First-principles data

Compound, Case, Functional, Remark, A_iso(¹H) [MHz], Principal value of A(¹H) with the smallest magnitude [MHz], ¹H hyperfine interaction along the principal axis of second-strongest coupling [MHz], A_max(¹H) (hyperfine principal value of largest magnitude) [MHz]
InGaZnO4 in the amorphous phase, "H atom (neighbours Ga at 1.59 Å (which has 3 O), Zn at 1.84 Å (4 O); nearest O at 2.50 and 2.75 Å) at an O vacancy holding one H (charge 0; as H on metal; the missing O was bonded to 1 In, 1 Ga and 1 Zn; nearest metals Ga at 1.8 Å, Zn at 2.1 Å, In at 2.5 Å, Zn at 2.7 Å and Zn at 3.2 Å)", LAK on r2SCAN geometries, not checked against measurements; a learned potential made the glass; it may ionize in a larger cell; this form is never the stable one in HSE06, 13.1, 9.8, 10.7, 18.7